We ran hybrid DFT (HSE06) on a substitutional Sn impurity at the In site in NaAgIn2Te4 in I-42m (1 in 10) (remark: doubtful) and found that its total magnetization of the cell is 1 μB.
When Zn substituting for In in InGaSeTe in P63mc (1 in 8) is calculated with SCAN+rVV10 (remark: doubtful: the moment doesn't fit the electron count, so bands are partly filled on this k-mesh), the total magnetization of the cell is 0.555 μB and the maximum local spin moment is 0.032 μB.
When a substitutional Cd impurity at the Cu site in Cu2MnGeS4 in I-42m (1 in 8) is calculated with r2SCAN+rVV10, the total magnetization of the cell is 19.02 μB and the maximum local spin moment is 4.229 μB.
We ran PBEsol+D3 on a neutral vacancy on the K sublattice (site 2 of 3) in K3AlO3 in C2/m (28-atom cell) and found that its total magnetization of the cell is 1 μB and its maximum local spin moment is 0.174 μB.
We ran r2SCANh on Fe substituting for Ni in NiB2SiO6 in R-3 (1 in 7) and found that its total magnetization of the cell is 16 μB and its maximum local spin moment is 3.638 μB.
We ran DFT (LDA) on a neutral vacancy on the I sublattice (site 1 of 2) in Sr2TlInI6 in R3 (30-atom cell) and found that its total magnetization of the cell is 1 μB and its maximum local spin moment is 0.376 μB.
We ran DFT (r2SCAN) on Se substituting for S (site 1 of 3) in La3MnGaS7 in P63 (1 in 14) (remark: not the ground state) and found that its total magnetization of the cell is 10 μB and its maximum local spin moment is 4.412 μB.
When a neutral In vacancy (site 2 of 2) in RbYIn2I6 in R3 (30-atom cell) is calculated with DFT (LDA) (remark: doubtful: the moment doesn't fit the electron count, so bands are partly filled on this k-mesh), the total magnetization of the cell is 0.768 μB and the maximum local spin moment is 0.232 μB.
We ran r2SCAN+rVV10 on a substitutional Ba impurity at the K site in a sheet of KOsOBr4 (1 in 4) (remark: doubtful: the cells may be in different spin or electronic states, so their differences needn't come from the stated change) and found that its total magnetization of the cell is 1.613 μB.
We ran DFT (LDA) on a neutral vacancy on the Ga sublattice (site 1 of 2) in Sc3Ga2Al3N8 in P3m1 (64-atom cell) and found that its total magnetization of the cell is 2.977 μB and its maximum local spin moment is 0.757 μB.
We ran LDA+U on a neutral vacancy on the O sublattice (5-fold site) in Na4NpO5 in I4/m (30-atom cell) and found that its total magnetization of the cell is 5 μB and its maximum local spin moment is 1.676 μB.
We ran DFT (r2SCAN) on a neutral vacancy on the K sublattice (6-fold site) in K2AsHF6 in P1 (30-atom cell) and found that its total magnetization of the cell is 1 μB and its maximum local spin moment is 0.212 μB.
We ran DFT (r2SCAN) on a substitutional Si impurity at the Al site in Rb2LiAlF6 in P-3m1 (1 in 6) (remark: doubtful) and found that its total magnetization of the cell is 0.157 μB and its maximum local spin moment is 0.003 μB.
When Pd substituting for B in cubic BAs in F-43m (1 in 27) is calculated with AM05 (remark: doubtful), the total magnetization of the cell is 0.054 μB and the maximum local spin moment is 0.012 μB.
We ran DFT (r2SCAN) on P substituting for O (site 2 of 3) in Sr2SnO4 in P42/ncm (1 in 16) and found that its total magnetization of the cell is 1 μB and its maximum local spin moment is 0.503 μB.
We ran r2SCAN+rVV10 on Pt substituting for Sc in delafossite ScCuO2 in R-3m (1 in 7) and found that its total magnetization of the cell is 1 μB and its maximum local spin moment is 0.620 μB.